Computed values

Formula  Symmetry  Case  Functional  Remark  net spin moment [μB/atom]  experiment
tetragonal As1 Np1 Te1(100)  P4/nmm, no. 129  4.1 Å thin film  LDA+SOC  -  1.08  -
Eu1 Pd3  -  (111) thin film, roughly 7 Å in thickness, outermost Eu sites occupied by Y  HSE06  -  0.51  -
rhombohedral Fe4 Ni1(10-11)  R-3m, no. 166  4.2 Å thin film  r²SCAN+rVV10  -  2.52  -
tetragonal Ni5 Pt4  I4/mmm, no. 139  -  r2SCAN  -  0.65  -
beta-RbCrCl3  C2/m  -  GAM  not the ground state  0.80  -
Fe3PdPt3Ni2  Cm  -  PBEsol  -  1.25  -
tetragonal Cu1 O1 P1 U1(100)  P4/nmm, no. 129  7.4 Å thin film  LDA+U  -  0.51  -
orthorhombic Co5 Pt6 W1  Cmmm, no. 65  -  r2SCAN  -  0.89  -
Cl6 Cs2 Na1 Ti1  -  (110) thin film, roughly 11 Å in thickness, outermost Cl sites occupied by F  PBEsol  -  0.10  -
monoclinic Nb2 Se4 V1(010)  C2/m, no. 12  3.4 Å thin film  r2SCAN  not the ground state  0.43  -
trigonal O6 Ta2 V1  P-31m, no. 162  -  HSE06  -  0.33  -
Au1 Si1 Y1  -  (001) thin film, ~12 Å thick, indexed on the ordered crystal's axes, outermost Y replaced by Gd  PBEsol  -  0.80  -
Y2FeIrGa4  Amm2  (010) surface, 8.4 Å film  PBEsol  not the ground state  0.24  -
CoNiCuAl3  P4mm  (110) surface, 6.1 Å film  PBEsol  -  0.06  -
rhombohedral Cr1 Cu1 S2(11-20)  R3m, no. 160  5.2 Å thin film  SCAN  -  0.75  -
tetragonal B2 Cr1 W1(100)  I4_1md, no. 109  4.5 Å thin film  r2SCAN  doubtful  0.21  -
Ir2CoZn  P4mm  (110) surface, 3.8 Å film  BEEF-vdW  -  0.69  -
monoclinic As2 Mn2 O7  C2/m, no. 12  -  HLE17  not the ground state  0.91  -
ZrNb2MoS8  Pmm2  -  optB86b-vdW  doubtful: a missing or small moment may come from starting with too little spin, or none  0.00  -
monoclinic F4 Ir1 O2 Rb2(110)  C2/m, no. 12  10.3 Å thin film  r2SCAN  -  0.11  -
NiPt  I41/amd  -  r2SCAN  -  0.63  NiPt (disordered, Fm-3m): saturation moment per atom = 0.25 μB (disordered, vibrating sample magnetometer)
rhombohedral Co1 Fe6(0001)  R-3m, no. 166  5.7 Å thin film  HSE06  -  2.76  -
monoclinic Ca2 F8 Rh1  C2/m, no. 12  -  PBEsol  -  0.09  -
tetragonal As2 Mn3 O2 Sr2  I4/mmm, no. 139  -  HSE06  -  1.40  -